DFT results

[r²SCAN with HSE06 band edges] strontium trisulfide (space group P-42_1m, no. 113), interstitial H atom (H_i), under the most favorable growth conditions for the defect: defect formation energy of the +1 charge state for EF at the valence band edge = 0.59 eV, defect formation energy of the 0 charge state for EF at the valence band edge = 1.71 eV, defect formation energy of the -1 charge state for EF at the valence band edge = 2.88 eV
[r²SCAN with HSE06 band edges] cubic ZnIn2S4 (space group Fd-3m), In vacancy, in the growth that favours it most (remark: further charges may be stable): energy of defect formation with the Fermi level at the gap centre = 2.63 eV
[r²SCAN with HSE06 band edges] Sr2ScSbO6 (space group P21/c), interstitial H, in the growth that favours it most: energy of defect formation with the Fermi level at the gap centre = 1.32 eV
[HSE06] rock-salt SrO (space group Fm-3m), Fe on Sr's site: trap level Et − Ev (+1/+2) = 0.54 eV, trap depth Ec − Et (+1/+2) = 4.26 eV, trap level Et − Ev (0/+1) = 2.04 eV, donor ionization energy (0/+1) = 2.76 eV, acceptor ionization energy (-1/0) = 4.54 eV, trap depth Ec − Et (-1/0) = 0.26 eV
[r²SCAN+rVV10 with HSE06 band edges] CdIn4As4Se (space group R3m, no. 160), Li on the Cd site (LiCd): acceptor ionization energy (-1/0) = 0.04 eV, trap depth Ec − Et (-1/0) = 0.39 eV
[r2SCAN] ScAl3 (space group R-3m), (10-11) surface, ending in half a plane of ScAl over Sc: Al surface-atom displacement along the outward normal, referenced to the slab center = -0.15 Å, Sc surface-atom displacement along the outward normal, referenced to the slab center = -0.07 Å
[r²SCAN with HSE06 band edges] Zn2Te3O8 (space group C2/c), Li on Zn's site (remark: further charges may be stable): trap level Et − Ev (-1/+1) = 1.00 eV, trap depth Ec − Et (-1/+1) = 3.75 eV
[r2SCAN] BaNi9As5 (space group P63/mmc), dilute Al solute (remark: it replaces As): enthalpy of solution at saturation = 0.64 eV, volume change = 1.5 Å³ per solute atom
[HSE06] GaAl3Sb4 (100) (space group P-43m, no. 215), terminated by a half-occupied layer of Al, with 2 Sb beneath, from the bulk band edges: E_vac − E_CBM = 3.58 eV
[r2SCAN] CaZn2 (space group P63/mmc), dilute Pd solute (remark: it replaces Zn): enthalpy of solution at saturation = -0.03 eV, volume change = -1.9 Å³ per solute atom
[r²SCAN with HSE06 band edges] SrCa5S6 (space group C2/m, no. 12), Li on the Sr site (LiSr): acceptor ionization energy (-1/0) = 0.46 eV, trap depth Ec − Et (-1/0) = 2.97 eV
[r2SCAN] cubic Laves phase EuRh2 (311), terminated by a half-occupied layer of Rh, with Eu beneath: magnetic moment within the atomic spheres of the uppermost Rh atoms = 0.45 μB, magnetic moment within the atomic spheres of the uppermost Eu atoms = 6.79 μB
[HSE06] BaAl2Se4 (100) (space group P4/nbm, no. 125), terminated by 2 Se, with BaAl2 beneath, from the bulk band edges: E_vac − E_CBM = 2.79 eV
[HSE06] rutile titania, H-vacancy pair (H_i–V_O) (remark: sensitive to the host's soft mode; the atom fills the vacancy): metastable trap level Et − Ev (+1/+2) = 2.31 eV, metastable trap depth Ec − Et (+1/+2) = 1.07 eV
[r2SCAN] cation-ordered wurtzite Zn3WN4: E_coh (SOC) = 4.31 eV per atom
[r2SCAN] Ni8Ge (space group I4/mmm), (100) surface, ending in half a plane of Ni2Ge over 3 Ni: isotropic surface stress f (tensile positive) = 2.4 N/m